Crystal	Symmetry	Case	Theory	Remark	Result	observed
ScAlN2	P3m1	-	r2SCAN	-	volume 12.4 Å³/atom	-
Cu2Al2SeS3	Pm	-	r2SCAN	-	static dielectric constant 5.5	-
Ca2SCl2	P-3m1	-	rVV10	without LO-TO splitting	highest zone-center phonon frequency 285 cm-1	-
thorium nitride bromide	P4/nmm	biaxially strained by -1.5% in the (001) plane	HSE06	doubtful: it relaxed to a cell whose proportions differ from the given one's by over 8%	computed smallest direct gap 4.121 eV; energy relative to the unstrained cell 5.951 meV/atom; mean in-plane stress, positive in tension -2.642 GPa	-
TiHf3SSe7	P3m1	-	rVV10	-	bulk modulus 36 GPa	-
Rb2MoCl4Br2	I4/mmm	-	PBEsol	-	formation energy -1.41 eV/atom	-
CaPbSeO6	P312	-	r2SCAN	-	density 5.905 g/cm³; mean distance to the nearest neighbour 1.918 Å; lattice constant a 5.261 Å; lattice constant c 4.953 Å; mean distance from the Pb site to its 6 nearest neighbours 2.159 Å	-
AlB2N3	Imm2	biaxially strained by +2% in the (010) plane	optB88-vdW	-	volume 7.7 Å³/atom	-
strontium monoaluminate	Pnma	-	r2SCAN+D3(BJ)-ATM	-	formation energy -3.21 eV/atom	SrAl2O4 (SOL-A): formation enthalpy -559.4 kcal/mol (298 K)
Cu2ZnSnS4	I-4	-3% uniaxial strain along [001]	PET-OMat-S+D3(BJ) (machine-learned potential)	-	energy relative to the unstrained cell 2.301 meV/atom; uniaxial stress, positive in tension -1.201 GPa	-
hexagonal dicobalt germanide	P63/mmc	-	HSE06	-	lowest optical phonon at the zone centre (negative if imaginary) 83.09 cm⁻¹	-
TiZrTa2N4	Pmm2	-	r2SCAN+rVV10	-	density of states within about 0.2 eV of the Fermi level 0.342 states/eV per atom	-
ZnBr3	C2	keeping the CdBr3 lattice	PBEsol	without LO-TO splitting	highest zone-center phonon frequency 219 cm-1	-
CaRh3GaGe	P-6m2	-	PET-OMAD-S (machine-learned potential)	without LO-TO splitting	highest zone-center phonon frequency 290 cm-1	-
Cu7Ge	Fm-3m	shear strain of +0.75% between the [110] and [001] directions	optB88-vdW	-	computed band gap 0.00 eV	-
LaIrSi	P4/nmm	-	vdW-DF-cx	-	computed band gap 0.00 eV	LaIrSi (LaIrSi (ZrOS) type, P213): band gap 0 eV (a metal, no gap)
LaSeO3Cl	P21/m	-	LDA	-	lowest optical phonon at the zone centre (negative if imaginary) 25.04 cm⁻¹	-
Ga5As4Sb	R3m	-	GFN1-xTB (tight binding)	without LO-TO splitting	highest zone-center phonon frequency 244 cm-1	-
hafnium monosilicide	Cmcm	-	r2SCAN	-	bulk modulus 163 GPa	-
V2NbSb	Ama2	-	r2SCAN	-	density 8.173 g/cm³; mean distance to the nearest neighbour 2.586 Å; lattice constant a 5.037 Å; lattice constant b 7.108 Å; lattice constant c 7.185 Å; mean distance from the V site to its 14 nearest neighbours 2.934 Å	-
Sc4In2O	I4/mmm	-	r2SCAN	-	volume 20.5 Å³/atom	-
Sr3Sc2O5Se	P4/mmm	-	PBEsol	-	bulk modulus 90 GPa	-
Sr4PbTe5	I4/m	-	r2SCAN	doubtful	hole mass (harmonic mean over directions) 0.587 m_e	-
Hf3NbC4	Cmmm	-	PBEsol	-	formation energy -0.93 eV/atom	-
TiMoN2	P-6	-	PBEsol	without LO-TO splitting	highest zone-center phonon frequency 695 cm-1	-
BaCa3O4	P4/mmm	-	HSE06	-	density 4.170 g/cm³; mean distance to the nearest neighbour 2.369 Å; lattice constant a 3.576 Å; lattice constant c 10.02 Å; mean distance from the O site to its 6 nearest neighbours 2.520 Å	-
Ag4Zn2Al	I4/mmm	-	vdW-DF-cx	-	formation energy 0.05 eV/atom	-
TiVC	I41md	-	r2SCAN-L	-	volume 12.0 Å³/atom	-
VWSe2Te2	P3m1	-	HSE06	doubtful	computed band gap 0.27 eV	-
MgZnSSe	P4/mmm	-	PET-MAD-S 1.6 (machine-learned potential)	-	formation energy -1.09 eV/atom	-
CaRuRhAs2	I-4m2	-	vdW-DF2	doubtful: it relaxed to a cell whose proportions differ from the given one's by over 8%	formation energy -0.60 eV/atom	-
Sc2TiGeO7	Cm	-	PBEsol	-	mean electron effective mass 2.18 m_e	-